Relaxed structures from a DFT study of Mo on Si's site at the Si core of the Frank partial of vacancy type in SiC (P63mc)

They can include metastable forms and reference structures, such as a clean host or a free molecule. Learned potentials proposed many of the starting structures, and made any amorphous part.

The defect in the dipole's cell (C360MoSi359, charge +2), relaxed in r2SCAN:
720
Lattice="15.9459 -19.0004 0.0069 16.0182 19.0004 0.1043 0 0 12.3107" pbc="T T T"
Si 19.471 -8.43 0.049
C 21.254 -8.981 0.054
Si 24.795 -8.014 0.071
C 14.19 -6.491 0.05
C 19.476 -6.541 0.071
C 24.794 -6.126 0.073
Si 15.974 -5.933 0.067
Si 21.228 -5.858 0.069
C 16.019 -4.061 0.103
C 21.238 -3.991 0.087
C 10.703 -3.711 0.07
Si 17.779 -3.44 0.106
Si 12.542 -3.34 0.103
C 17.852 -1.566 0.142
Si 21.26 -0.913 0.1
C 8.99 2.878 0.116
C 19.485 3.419 0.148
Si 21.248 3.969 0.138
Si 16.028 4.062 0.149
C 10.689 5.618 0.115
Si 7.119 5.76 0.065
C 21.279 5.83 0.107
C 16.009 5.934 0.121
Si 12.459 6.389 0.117
Si 17.77 6.572 0.113
C 7.129 7.667 0.065
C 12.466 8.268 0.096
C 17.769 8.462 0.09
Si 10.659 8.7 0.086
Si 15.993 9.082 0.09
C 10.659 10.587 0.068
C 12.68 -1.512 0.186
Si 10.978 -0.868 0.245
Si 16.114 -0.934 0.156
C 16.112 0.931 0.186
Si 14.38 1.556 0.203
Si 19.494 1.554 0.197
C 14.288 3.415 0.16
Si 10.736 3.764 0.152
C 11.039 0.92 0.291
C 21.214 0.906 0.25
Si 9.232 1.051 0.396
Si 6.334 0.247 1.222
C 7.995 -3.328 1.402
C 2.634 -2.902 1.446
Si 4.459 -2.311 1.419
C 4.496 -0.355 1.351
Si 0.806 0.329 1.43
C 25.461 0.419 1.41
C 16.796 -16.748 1.472
C 18.625 -14.194 1.52
C 13.246 -14.032 1.504
Si 15.042 -13.481 1.515
Si 20.409 -13.509 1.547
C 15.046 -11.567 1.544
C 9.73 -11.116 1.52
Si 13.286 -10.828 1.537
C 7.944 -8.399 1.502
Si 11.512 -8.156 1.54
C 6.164 -5.683 1.477
Si 7.968 -5.239 1.461
C 30.918 -0.3 1.544
Si 27.314 0.552 1.5
C 6.352 2.292 1.476
Si 2.671 2.886 1.471
C 20.405 -11.579 1.573
Si 18.609 -10.991 1.562
C 18.598 -9.092 1.581
C 13.264 -8.935 1.556
C 23.924 -8.726 1.601
Si 16.827 -8.457 1.577
Si 22.122 -8.282 1.596
C 16.838 -6.567 1.603
C 22.124 -6.399 1.61
C 11.515 -6.271 1.558
Si 18.601 -5.937 1.612
Si 13.334 -5.837 1.592
Si 23.866 -5.642 1.602
C 18.634 -4.064 1.64
C 13.389 -3.985 1.638
C 23.844 -3.745 1.601
Si 15.172 -3.42 1.648
Si 20.378 -3.407 1.639
Si 9.81 -3.022 1.613
Si 25.538 -2.878 1.6
C 29.124 -2.922 1.572
Mo 23.966 -0.908 1.568
C 27.411 2.531 1.571
Si 29.222 3.041 1.581
Si 8.036 3.323 1.629
Si 23.884 3.761 1.582
C 8.031 5.23 1.617
C 23.936 5.61 1.596
Si 25.755 5.985 1.604
Si 9.778 6.114 1.645
Si 20.417 6.496 1.641
C 9.797 7.998 1.628
Si 7.982 8.391 1.605
C 15.122 8.429 1.633
C 20.42 8.379 1.621
Si 23.995 8.709 1.61
Si 13.329 8.954 1.63
Si 18.657 9.073 1.624
C 13.319 10.855 1.609
C 18.644 10.972 1.607
Si 11.513 11.319 1.603
Si 22.202 11.404 1.603
Si 16.861 11.634 1.605
C 11.499 13.241 1.592
C 16.846 13.557 1.585
Si 13.229 14.1 1.584
Si 18.642 14.17 1.578
Si 14.989 16.761 1.559
C 15.263 -1.554 1.694
C 20.466 -1.546 1.677
Si 13.541 -0.914 1.722
Si 18.701 -0.939 1.687
C 18.678 0.925 1.739
Si 16.943 1.564 1.725
C 11.676 3.328 1.703
C 22.104 3.304 1.677
C 16.89 3.44 1.691
Si 13.409 4 1.694
Si 18.636 4.056 1.684
C 13.37 5.851 1.661
C 18.64 5.929 1.655
Si 15.125 6.544 1.656
C 9.929 -1.181 1.815
C 13.56 0.929 1.753
Si 11.827 1.516 1.805
Si 22.123 1.452 1.799
C 8.759 -0.101 2.064
C 7.301 -0.572 2.579
Si 7.177 -2.528 2.896
Si 3.567 0.312 2.922
Si 24.629 1.198 2.936
C 14.064 -16.686 3.012
Si 15.891 -16.09 3.019
C 15.923 -14.168 3.049
Si 12.387 -13.304 3.048
Si 8.846 -7.862 3.04
C 8.831 -5.96 3.018
Si 5.313 -4.957 3.008
C 5.346 -3.006 2.968
C 1.731 -0.322 2.96
C 3.594 2.242 3.001
Si 5.403 2.919 3.025
Si 17.719 -13.549 3.063
C 17.721 -11.632 3.094
C 12.383 -11.392 3.072
Si 15.944 -10.967 3.088
Si 21.266 -10.873 3.119
Si 10.637 -10.58 3.061
C 15.935 -9.073 3.109
C 21.254 -8.981 3.126
C 10.599 -8.687 3.071
Si 14.176 -8.37 3.101
Si 19.47 -8.431 3.126
Si 24.795 -8.015 3.135
C 14.19 -6.491 3.128
C 19.475 -6.543 3.148
C 24.795 -6.127 3.129
Si 15.975 -5.933 3.145
Si 10.657 -5.581 3.096
Si 26.524 -5.241 3.133
C 10.703 -3.711 3.148
C 26.499 -3.288 3.132
Si 28.191 -2.313 3.111
C 28.121 -0.259 3.066
Si 30.003 0.364 3.088
C 24.701 3.036 3.095
Si 26.568 3.309 3.116
C 5.388 4.879 3.078
C 26.602 5.227 3.141
Si 7.119 5.76 3.142
Si 23.078 6.31 3.141
C 7.129 7.667 3.141
C 23.079 8.186 3.147
C 10.659 10.587 3.143
C 21.305 10.837 3.143
C 15.976 10.985 3.147
Si 14.178 11.561 3.144
Si 19.54 11.58 3.142
C 14.153 13.502 3.126
C 19.53 13.503 3.121
Si 15.936 14.19 3.121
C 15.914 16.12 3.101
Si 17.736 16.751 3.088
Si 21.226 -5.862 3.156
C 16.019 -4.061 3.181
C 21.234 -3.997 3.176
Si 17.78 -3.44 3.186
Si 12.542 -3.341 3.181
Si 22.956 -3.309 3.181
C 17.854 -1.566 3.225
Si 16.116 -0.935 3.235
C 8.99 2.878 3.194
C 14.289 3.414 3.237
C 19.492 3.417 3.224
Si 10.736 3.764 3.229
Si 21.254 3.965 3.216
Si 16.029 4.062 3.226
C 10.689 5.618 3.192
C 21.282 5.827 3.177
C 16.009 5.934 3.198
Si 12.459 6.389 3.195
Si 17.771 6.571 3.19
C 12.466 8.268 3.173
C 17.769 8.462 3.167
Si 10.659 8.7 3.164
Si 21.324 8.945 3.155
Si 15.993 9.082 3.168
C 12.679 -1.512 3.263
C 23.041 -1.445 3.279
Si 10.978 -0.868 3.322
Si 21.274 -0.916 3.259
C 16.114 0.93 3.266
C 21.28 0.911 3.348
Si 14.382 1.555 3.281
Si 19.529 1.553 3.281
C 11.039 0.92 3.369
Si 9.232 1.051 3.473
Si 6.333 0.247 4.3
C 4.495 -0.356 4.429
Si 7.968 -5.239 4.538
C 7.995 -3.329 4.48
C 2.634 -2.902 4.524
Si 4.459 -2.311 4.497
Si 0.805 0.328 4.511
C 25.33 0.421 4.503
Si 2.671 2.885 4.549
C 16.796 -16.749 4.552
C 18.624 -14.195 4.599
C 13.24 -14.04 4.582
Si 15.038 -13.486 4.592
Si 20.409 -13.509 4.624
C 15.044 -11.57 4.621
C 9.732 -11.111 4.598
Si 18.609 -10.992 4.639
Si 13.286 -10.827 4.615
C 13.264 -8.935 4.633
C 7.944 -8.398 4.579
Si 11.512 -8.155 4.617
C 11.515 -6.271 4.635
C 6.164 -5.683 4.554
C 30.918 -0.302 4.628
Si 27.245 0.521 4.593
C 6.352 2.292 4.554
Si 14.988 16.758 4.639
C 20.405 -11.58 4.65
C 18.598 -9.093 4.658
C 23.927 -8.729 4.675
Si 16.827 -8.457 4.655
Si 22.117 -8.297 4.674
C 16.838 -6.568 4.681
C 22.116 -6.429 4.688
Si 18.601 -5.939 4.692
Si 13.334 -5.837 4.669
Si 23.863 -5.706 4.685
C 18.63 -4.066 4.72
C 13.388 -3.985 4.715
C 23.845 -3.889 4.687
Si 15.171 -3.421 4.726
Si 20.373 -3.407 4.727
Si 9.809 -3.022 4.69
Si 25.497 -2.971 4.681
C 29.123 -2.926 4.652
Si 24.225 -1.103 4.685
C 27.383 2.511 4.651
Si 29.205 3.027 4.66
Si 8.035 3.323 4.706
Si 23.88 3.778 4.664
C 8.031 5.229 4.694
C 23.939 5.624 4.667
C 13.371 5.849 4.737
C 18.642 5.927 4.731
Si 25.758 5.991 4.684
Si 9.779 6.112 4.722
Si 15.126 6.543 4.733
Si 20.418 6.496 4.716
C 9.798 7.995 4.705
Si 7.984 8.389 4.681
C 15.123 8.429 4.71
C 20.42 8.379 4.697
Si 23.996 8.711 4.687
Si 13.331 8.952 4.708
Si 18.658 9.073 4.701
C 13.32 10.853 4.686
C 18.644 10.972 4.684
Si 11.512 11.314 4.679
Si 22.202 11.404 4.68
Si 16.861 11.633 4.682
C 11.497 13.235 4.665
C 16.845 13.556 4.663
Si 13.227 14.097 4.662
Si 18.642 14.17 4.656
C 15.262 -1.555 4.772
C 20.44 -1.548 4.782
Si 13.54 -0.914 4.8
Si 18.694 -0.937 4.776
C 13.559 0.928 4.83
C 18.691 0.927 4.814
Si 16.951 1.566 4.801
C 11.676 3.328 4.78
C 22.097 3.341 4.762
C 16.893 3.44 4.767
Si 13.41 3.999 4.77
Si 18.64 4.054 4.762
C 9.929 -1.181 4.892
Si 11.827 1.516 4.882
Si 22.179 1.498 4.935
C 8.759 -0.102 5.141
C 7.301 -0.572 5.657
Si 24.501 1.264 5.948
C 5.346 -3.007 6.046
Si 7.177 -2.528 5.974
C 1.73 -0.323 6.039
Si 3.567 0.311 6.001
C 14.054 -16.692 6.09
Si 15.884 -16.094 6.096
C 15.92 -14.171 6.127
Si 17.717 -13.551 6.141
Si 12.388 -13.301 6.125
C 12.385 -11.389 6.15
Si 10.638 -10.578 6.139
C 10.599 -8.686 6.149
Si 8.846 -7.862 6.118
C 8.83 -5.96 6.096
Si 5.312 -4.957 6.086
C 28.092 -0.272 6.143
C 3.593 2.242 6.079
Si 5.403 2.919 6.103
C 17.72 -11.634 6.171
Si 15.943 -10.969 6.166
Si 21.266 -10.877 6.199
C 15.934 -9.074 6.187
C 21.253 -8.99 6.207
Si 14.175 -8.37 6.179
Si 19.471 -8.432 6.204
Si 24.801 -8.033 6.219
C 14.189 -6.491 6.205
C 19.477 -6.544 6.226
C 24.804 -6.162 6.217
Si 15.974 -5.933 6.223
Si 21.231 -5.865 6.231
Si 10.657 -5.581 6.174
Si 26.526 -5.259 6.216
C 21.245 -3.997 6.25
C 10.702 -3.711 6.225
Si 22.983 -3.318 6.225
C 26.498 -3.327 6.211
Si 28.173 -2.329 6.188
C 23.14 -1.423 6.219
Si 29.985 0.357 6.165
C 24.706 3.081 6.182
Si 26.556 3.319 6.198
C 5.388 4.878 6.156
C 26.607 5.238 6.218
Si 7.119 5.759 6.22
Si 23.078 6.316 6.219
C 7.13 7.665 6.218
C 23.08 8.191 6.224
C 17.77 8.462 6.244
Si 10.663 8.693 6.241
Si 21.324 8.945 6.232
Si 15.994 9.081 6.245
C 10.666 10.575 6.22
C 21.305 10.837 6.221
C 15.977 10.984 6.225
Si 14.178 11.558 6.221
Si 19.54 11.58 6.219
C 14.151 13.5 6.204
C 19.53 13.503 6.198
Si 15.935 14.189 6.199
C 15.913 16.119 6.18
Si 17.735 16.75 6.166
C 16.017 -4.061 6.259
Si 17.777 -3.44 6.264
Si 12.541 -3.341 6.258
C 17.844 -1.566 6.305
C 12.678 -1.512 6.34
Si 16.111 -0.935 6.314
Si 21.339 -0.917 6.308
C 16.115 0.931 6.339
C 8.989 2.878 6.271
C 14.29 3.415 6.314
C 19.492 3.418 6.304
Si 10.736 3.763 6.306
Si 21.25 3.98 6.296
Si 16.03 4.061 6.303
C 10.69 5.617 6.269
C 21.279 5.839 6.258
C 16.01 5.933 6.275
Si 12.461 6.387 6.272
Si 17.772 6.571 6.267
C 12.47 8.263 6.251
Si 10.976 -0.868 6.4
C 11.038 0.92 6.445
C 21.274 0.912 6.436
Si 19.534 1.55 6.364
Si 14.383 1.556 6.357
Si 9.231 1.051 6.55
Si 6.334 0.247 7.377
C 4.496 -0.356 7.506
C 25.267 0.45 7.532
C 16.792 -16.751 7.628
C 6.164 -5.683 7.632
Si 7.968 -5.239 7.616
C 7.995 -3.329 7.558
C 2.634 -2.903 7.602
Si 4.459 -2.311 7.575
Si 0.8 0.327 7.587
C 6.352 2.292 7.631
Si 2.669 2.884 7.627
C 18.623 -14.196 7.676
C 13.239 -14.041 7.659
Si 15.036 -13.488 7.67
Si 20.408 -13.51 7.703
C 15.044 -11.571 7.699
C 20.405 -11.582 7.729
C 9.733 -11.108 7.675
Si 18.609 -10.993 7.717
Si 13.287 -10.826 7.693
C 18.598 -9.094 7.736
C 13.264 -8.934 7.711
Si 16.827 -8.458 7.732
C 7.944 -8.398 7.657
Si 11.512 -8.155 7.695
C 11.514 -6.271 7.713
Si 13.333 -5.837 7.747
C 29.118 -2.93 7.729
Si 24.222 -1.106 7.705
C 30.909 -0.305 7.703
Si 27.201 0.528 7.653
C 27.374 2.514 7.726
Si 29.198 3.025 7.736
Si 23.881 3.792 7.741
C 23.937 5.635 7.748
C 11.5 13.223 7.748
C 16.845 13.556 7.741
Si 13.224 14.093 7.74
Si 18.642 14.17 7.733
Si 14.982 16.756 7.716
C 23.927 -8.738 7.757
Si 22.118 -8.301 7.751
C 16.838 -6.568 7.758
C 22.117 -6.433 7.765
Si 18.602 -5.938 7.768
Si 23.866 -5.711 7.757
C 18.634 -4.065 7.795
C 13.387 -3.986 7.793
C 23.845 -3.892 7.755
Si 15.169 -3.421 7.802
Si 20.381 -3.407 7.794
Si 9.809 -3.022 7.768
Si 25.497 -2.973 7.752
C 15.256 -1.555 7.848
C 20.466 -1.547 7.83
Si 18.708 -0.939 7.84
Si 8.035 3.323 7.784
C 16.891 3.44 7.845
C 22.094 3.35 7.839
Si 13.41 3.999 7.848
Si 18.639 4.055 7.839
C 8.031 5.229 7.772
C 13.371 5.849 7.816
C 18.642 5.929 7.81
Si 25.759 5.995 7.761
Si 9.78 6.111 7.8
Si 15.127 6.542 7.81
Si 20.417 6.501 7.796
C 9.8 7.993 7.783
Si 7.985 8.385 7.761
C 15.125 8.427 7.788
C 20.42 8.382 7.776
Si 23.996 8.711 7.766
Si 13.332 8.95 7.786
Si 18.658 9.074 7.779
C 13.322 10.849 7.764
C 18.644 10.973 7.762
Si 11.514 11.307 7.759
Si 22.202 11.404 7.758
Si 16.861 11.633 7.76
Si 13.536 -0.914 7.877
C 13.558 0.929 7.905
C 18.683 0.925 7.889
Si 16.947 1.564 7.876
C 11.676 3.328 7.857
C 9.929 -1.181 7.97
Si 11.826 1.516 7.959
Si 22.161 1.507 8.02
C 8.759 -0.101 8.219
C 7.301 -0.572 8.735
Si 24.476 1.271 9.007
C 5.346 -3.007 9.123
Si 7.177 -2.528 9.051
C 1.731 -0.323 9.114
Si 3.567 0.311 9.077
C 14.05 -16.692 9.166
Si 15.882 -16.095 9.173
C 15.919 -14.172 9.205
Si 17.717 -13.551 9.219
Si 12.387 -13.302 9.202
C 17.72 -11.634 9.249
C 12.385 -11.39 9.227
Si 15.943 -10.969 9.243
Si 10.638 -10.578 9.218
C 10.599 -8.686 9.228
Si 8.846 -7.862 9.196
C 8.83 -5.96 9.174
Si 5.312 -4.957 9.164
C 23.132 -1.422 9.24
C 28.069 -0.271 9.212
Si 29.976 0.358 9.238
C 3.593 2.241 9.156
Si 5.403 2.919 9.181
C 5.388 4.878 9.234
Si 17.735 16.75 9.243
Si 21.266 -10.877 9.277
C 15.934 -9.075 9.264
C 21.253 -8.989 9.285
Si 14.175 -8.37 9.257
Si 19.471 -8.432 9.281
Si 24.801 -8.032 9.298
C 14.189 -6.491 9.283
C 19.477 -6.544 9.303
C 24.803 -6.161 9.297
Si 15.974 -5.933 9.3
Si 21.23 -5.865 9.304
Si 10.657 -5.581 9.252
Si 26.524 -5.258 9.292
C 16.017 -4.062 9.335
C 21.244 -3.998 9.323
C 10.702 -3.711 9.303
Si 17.776 -3.441 9.337
Si 12.541 -3.341 9.336
Si 22.981 -3.317 9.283
C 26.496 -3.328 9.287
Si 28.168 -2.327 9.262
C 8.989 2.878 9.349
C 24.703 3.083 9.259
Si 26.551 3.318 9.274
C 26.606 5.237 9.295
C 10.69 5.617 9.348
Si 7.119 5.759 9.298
C 21.278 5.84 9.338
Si 23.079 6.314 9.3
Si 17.771 6.572 9.345
C 7.13 7.666 9.298
C 23.08 8.189 9.305
C 12.47 8.263 9.329
C 17.77 8.462 9.323
Si 10.663 8.694 9.32
Si 21.324 8.945 9.312
Si 15.994 9.081 9.323
C 10.666 10.576 9.301
C 21.305 10.837 9.3
C 15.976 10.984 9.303
Si 14.178 11.558 9.299
Si 19.54 11.58 9.297
C 14.151 13.499 9.282
C 19.53 13.502 9.276
Si 15.935 14.188 9.276
C 15.913 16.118 9.255
C 17.843 -1.567 9.368
C 12.678 -1.512 9.419
Si 16.109 -0.934 9.385
Si 21.331 -0.92 9.365
C 16.109 0.931 9.414
Si 19.517 1.55 9.438
Si 14.379 1.556 9.433
C 14.288 3.415 9.392
C 19.489 3.418 9.383
Si 10.736 3.763 9.384
Si 21.247 3.982 9.371
Si 16.028 4.062 9.38
C 16.009 5.934 9.353
Si 12.461 6.387 9.35
Si 10.977 -0.868 9.478
C 11.039 0.92 9.523
C 21.25 0.907 9.508
Si 9.232 1.051 9.628
Si 6.334 0.247 10.455
C 7.995 -3.328 10.635
C 4.496 -0.356 10.584
C 25.256 0.45 10.598
C 16.795 -16.75 10.704
C 13.238 -14.042 10.737
Si 15.037 -13.488 10.748
C 7.944 -8.399 10.736
C 6.164 -5.683 10.71
Si 7.968 -5.239 10.694
C 2.634 -2.902 10.679
Si 4.459 -2.311 10.652
Si 24.216 -1.1 10.72
Si 0.804 0.328 10.66
Si 27.201 0.531 10.73
C 6.352 2.292 10.709
Si 2.67 2.885 10.703
C 18.624 -14.195 10.753
Si 20.409 -13.509 10.78
C 15.043 -11.571 10.777
C 20.405 -11.58 10.808
C 9.731 -11.112 10.753
Si 18.609 -10.992 10.795
Si 13.286 -10.827 10.771
C 18.598 -9.092 10.814
C 13.264 -8.935 10.789
C 23.926 -8.728 10.838
Si 16.827 -8.457 10.81
Si 22.117 -8.296 10.828
Si 11.512 -8.155 10.773
C 16.837 -6.569 10.836
C 22.116 -6.427 10.843
C 11.515 -6.271 10.791
Si 18.6 -5.939 10.844
Si 13.334 -5.837 10.825
Si 23.863 -5.703 10.83
C 23.845 -3.884 10.824
Si 9.81 -3.022 10.846
Si 25.494 -2.964 10.821
C 29.121 -2.926 10.804
C 30.915 -0.303 10.773
C 27.374 2.511 10.803
Si 29.199 3.025 10.814
Si 23.883 3.771 10.822
C 23.938 5.619 10.832
Si 25.758 5.989 10.839
Si 7.984 8.39 10.84
Si 23.996 8.71 10.844
C 13.319 10.853 10.843
C 18.644 10.972 10.84
Si 11.512 11.315 10.839
Si 22.202 11.404 10.836
Si 16.861 11.633 10.838
C 11.496 13.237 10.831
C 16.845 13.556 10.818
Si 13.226 14.098 10.818
Si 18.642 14.17 10.811
Si 14.986 16.758 10.79
C 18.629 -4.067 10.87
C 13.388 -3.985 10.871
Si 15.171 -3.42 10.88
Si 20.371 -3.41 10.861
C 15.262 -1.554 10.926
C 20.432 -1.553 10.879
Si 18.686 -0.937 10.906
Si 8.036 3.323 10.862
C 11.676 3.328 10.936
C 22.093 3.34 10.914
C 16.888 3.441 10.923
Si 13.409 4 10.926
Si 18.635 4.057 10.915
C 8.031 5.229 10.85
C 13.371 5.85 10.894
C 18.64 5.929 10.888
Si 9.779 6.113 10.878
Si 15.126 6.543 10.889
Si 20.417 6.498 10.876
C 9.798 7.996 10.861
C 15.123 8.429 10.866
C 20.42 8.38 10.856
Si 13.33 8.952 10.863
Si 18.657 9.073 10.858
C 9.929 -1.181 11.048
Si 13.54 -0.914 10.955
C 13.559 0.929 10.984
C 18.665 0.926 10.962
Si 11.827 1.516 11.037
Si 16.936 1.566 10.952
Si 22.129 1.498 11.074
C 8.76 -0.101 11.297
C 7.301 -0.571 11.812
Si 7.177 -2.527 12.129
Si 24.462 1.221 12.099
C 14.062 -16.687 12.241
Si 15.889 -16.091 12.249
Si 5.313 -4.957 12.241
C 5.346 -3.007 12.201
C 23.039 -1.426 12.182
C 1.73 -0.322 12.191
Si 3.567 0.312 12.155
C 3.594 2.242 12.233
C 15.922 -14.168 12.282
Si 17.719 -13.55 12.296
Si 12.386 -13.304 12.28
C 17.72 -11.632 12.327
C 12.383 -11.392 12.305
Si 15.944 -10.968 12.32
Si 10.637 -10.581 12.295
C 15.934 -9.073 12.342
C 10.599 -8.688 12.305
Si 14.176 -8.37 12.334
Si 8.846 -7.862 12.274
C 8.831 -5.96 12.251
Si 10.657 -5.581 12.329
Si 22.961 -3.299 12.331
Si 28.187 -2.31 12.337
C 28.113 -0.262 12.278
Si 29.998 0.363 12.307
Si 5.403 2.919 12.258
C 5.388 4.879 12.312
C 15.913 16.12 12.332
Si 17.736 16.751 12.32
Si 21.266 -10.873 12.356
Si 26.522 -5.239 12.375
C 26.495 -3.282 12.367
C 24.708 3.04 12.354
Si 26.559 3.306 12.355
C 26.603 5.228 12.373
Si 23.078 6.308 12.378
C 23.079 8.185 12.382
Si 21.324 8.944 12.39
C 21.305 10.837 12.377
C 15.976 10.985 12.381
Si 14.178 11.561 12.377
Si 19.54 11.58 12.375
C 14.153 13.502 12.359
C 19.53 13.503 12.354
Si 15.936 14.19 12.354
